Simulation summary

[PBEsol with a finer k-mesh on r2SCAN+rVV10 geometries] ferroelectric Pca2_1 HfO2(001) film sandwiched between N-terminated TiN(111) electrodes under short-circuit conditions, 8 cation planes thick, rock-salt TiN strained to fit the film, abrupt single-domain model, polarization counted from cubic fluorite (remark: the same calculation in HSE06 missed its lab check; an electrode reconstructed): electron barrier (interface that the polarization points away from) = 2.61 eV, electron barrier (interface that the polarization points toward) = 4.40 eV, hole barrier (interface that the polarization points away from) = 1.88 eV, hole barrier (interface that the polarization points toward) = 0.10 eV
[r2SCAN] amorphous Ga-Zn mixed oxide with a molar Ga-to-Zn ratio of 2:1, O atom (bonded to 2 Ga and 1 Zn; 2.54 Å from the defect) at interstitial H (charge -1; as a hydroxyl; nearest metals Ga at 2.3 Å, Zn at 2.4 Å, Ga at 2.5 Å, Ga at 2.5 Å and Zn at 2.7 Å) (remark: such values missed their lab check; a learned potential made the glass; metals trap two of the electrons; includes a lasting rearrangement of the glass): quadrupole coupling C_Q of ¹⁷O = 5.27 MHz, field-gradient asymmetry η = 0.29
[PBE0-D3(BJ) on a saddle from the learned potential OrbMol-v2] gas-phase SiH4 activation by Ir(CH2CHCH2)(CO)3 through oxidative addition to yield IrH(CH2CHCH2)(SiH3)(CO)3 (remark: not checked against measurements; DFT didn't confirm this saddle): transition-state electronic energy relative to the separated reactants (singlet path) = 38.2 kJ/mol
[r2SCAN-D4//ωB97X-D3(BJ)] gas-phase ligand exchange Pt(CH3)2(cod) + SiH2Cl2 ⟶ PtH(CH3)(cod) + SiHCl2CH3, cod: 1,5-cyclooctadiene (remark: not checked against measurements; part of the path wasn't followed, so the barrier may be higher): transition-state enthalpy at 298 K (relative to the separated reactants, singlet path, step 1 of 2) = 46.0 kJ/mol
[HSE06 ΔSCF on r2SCAN+rVV10 geometries] (100)-oriented Si0.5Ge0.5 with a bare surface (tilted dimers, p(2×2) superstructure), Cl atom (in CH3AlCl; bonded to Al, and to Si of the surface) of reacted AlMe2Cl (split into CH3AlCl (on Ge and Si) and CH3 (on Si)), coverage 0.82 per nm² (remark: its lab check passed, but had no case like this; one random arrangement of the alloy; other products may be lower): core-level Cl 2p3/2 binding energy (from the vacuum level of the adsorbate-free surface, calibrated to one measured line) = 204.90 eV
[r2SCAN] Cl diffusion along the Σ13 symmetric tilt grain boundary of bcc Mo with boundary plane (510) and tilt axis [001] (remark: this method missed its lab check): activation energy including any defect formation (along [001]) = 1.31 eV
[r2SCAN+rVV10] hydroxylated monoclinic ZrO2(-111), with 4.5 bridging OH per nm², surface Zr atom (bonded to 6 O, and to Cl of the adsorbate; 1.2 Å below the adsorbate-free surface's top heavy atom) beside the adsorbed product of the step O-H* + TaCl5 → O-TaCl4* + HCl, coverage 0.75 per nm² (remark: the product may have lower forms): shortest bond length Zr-O = 2.03 Å, longest bond length Zr-O = 2.45 Å, bond length Zr-Cl (to the adsorbate) = 2.75 Å
[r2SCAN] amorphous In-Zn oxide (In:Zn = 2:1), In atom (bonded to 6 O; 3.61 Å from the defect) at an O vacancy with one H 2.8 Å away (charge -1; as H on metal; the missing O was bonded to 3 In; the metals nearest to the vacant site are In at 1.4 Å, Zn at 2.0 Å, Zn at 2.4 Å, In at 2.5 Å and Zn at 3.2 Å) (remark: not checked against measurements; a learned potential made the glass; the structure isn't a minimum in HSE06; it may ionize in a larger cell; metals trap two of the electrons, and in HSE06 such forms are almost never as stable as charge +1; without the cell's charged background, about 0.2 eV higher per unit of positive charge; with the core hole its sign may differ): initial-state In 1s binding-energy shift (relative to its element's mean in the defect-free film) = -0.43 eV, initial-state In 1s binding-energy shift (relative to the same atom without the defect) = 0.00 eV
[r2SCAN+rVV10//rev-vdW-DF2] adsorbed RuCl2(CO)3 on Ru(0001) with preadsorbed Si at 12.6 atoms/nm², 1.59 nm² cell (remark: the same calculation in rev-vdW-DF2 missed its lab check on clean surfaces; the surface itself rearranges; an adsorbed state may be short-lived; it may split as it lands; the layer has a lower arrangement that the search missed; the search may have missed a lower arrangement of the layer): adsorption energy (negative if bound) = -3.71 eV
[r2SCAN+rVV10] free-standing θ-Al2O3(100) slab (C2/m) with 6 cation layers, indexed on a 11.8 × 2.9 × 5.6 Å cell, 2×1 cell, with 1 × (3 O replaced by 2 N) on each face per 33 Å² cell (remark: the same calculation in HSE06 missed its lab check; the k-mesh can miss a band edge): ionisation energy (from the bulk band edge, mean of both faces) = 8.74 eV
[r2SCAN+rVV10] clean germanium (100) surface with p(2×2) dimer buckling, band of the N-C stretch of CH2 bonded to C and N (2 modes per cell) at the reacting site after the step Hf(NEtMe)4 → Hf(NEtMe)3* + NEtMe*, 1.3 nm² cell (remark: the product may have lower forms): mean length of the stretching bonds = 1.490 Å, Cartesian force constant between the bond's two atoms (along the bond) = 14.5 eV/Å², share of the named motion in the band = 48 %
[HSE06] β-gallium(III) oxide, Li–Li defect pair (Li_i–Li_Ga), charge 0, spin 1/2, on the Ga site with 4 O at a mean 1.84 Å, about C1 symmetry, nucleus: Ga with 6 O at 1.93 to 2.06 Å, 2.0 Å from the atom with the most spin (remark: a lower, rearranged state exists; the isotropic part lacks core polarization): principal ⁶⁹Ga hyperfine value (smallest in size) = -62.2 MHz, principal ⁶⁹Ga hyperfine value (middle in size) = -63.1 MHz, principal ⁶⁹Ga hyperfine value (largest in size) = -63.3 MHz